First-principles data

CeCdF6 [P4_2/m] was studied in HSE06, where its theoretical bandgap energy equals 4.45 eV.
Within PBEsol, Mg3WN4 [Cmcm] is found to have a magnetization M of 0.00 μ_B/atom.
Rb2Tl2In [P1] was studied in r²SCAN+rVV10, where its theoretical E_g^dir equals 0.18 eV.
Sr3In11 [Immm] was studied in r²SCAN, where its magnetization M equals 0.00 μ_B/atom.
NiPtGe2O6 [Cmmm] was studied in r²SCAN+U, where its formation energy from the elements equals -1.39 eV atom⁻¹.
Rb2Tl2Se5 [C2/c] was studied in r²SCAN+rVV10, where its first-step O2 uptake by mass equals 4.9 %.
Ba2ScRuO6 [I4/mmm] was studied in r²SCAN, where its magnetization M equals 0.00 μ_B/atom.
Mn2Ni2N [I4/mmm] was studied in PBE, where its formation energy from the elements equals -0.18 eV atom⁻¹.